Simulation summary

a search for hops corrected in HSE06 (with a learned potential, which alone relaxed some or all structures) run on 2H-BaNiO₃ in P6₃/mmc finished: HSE06 migration barrier of interstitial Cu along the lowest-energy path = 0.917 eV
r²SCAN+U run on La2MgMnO6 in R-3 finished: elongation of the equilibrium crystal shape = 1, degree of flatness of the equilibrium particle shape = 1.02, fraction of the Wulff shape covered by the predominant {hkl} family = 46 %, area-averaged γ of the equilibrium crystal shape (ECS) = 1.35 J m-2, formation energy of a 5-nanometer particle = -3.075 eV/atom, ECS sphericity = 0.921
r²SCAN+rVV10 run on orthorhombic BaCuAs₂ in Cmcm, (110) face finished: E_vac − E_F = 2.63 eV
r²SCAN+rVV10 run on rhombohedral Ba₂BiIrO₆ in R-3 finished: ΔH_f = -1.97 eV/atom
the study of a defect (r²SCAN, against HSE06's band edges) run on wurtzite BeO in P6₃mc, interstitial copper atom (Cuᵢ) finished: defect formation energy (DFE) with E_F at the center of the band gap, under defect-favoring growth conditions = 9.12 eV, interstitial E_f at E_F = E_g/2 (elemental chemical potential) = 9.12 eV
r²SCAN+rVV10 run on monoclinic Lu₂GeO₅ in C2/c finished: shear modulus of elasticity = 57 GPa, Young's modulus (Y) = 138 GPa
r²SCAN+U run on orthorhombic CrAsO₄ in Pnma (remark: the magnetic order is undecided) finished: maximum local magnetic moment = 2.41 Bohr magnetons, saturation magnetization = 0.52 T, FM stabilisation energy against the most favourable competing order = 0.0 meV per magnetic atom
evGW0 run on monoclinic Ag₂ZnSiTeS₃ in Cm finished: computed band gap = 1.94 eV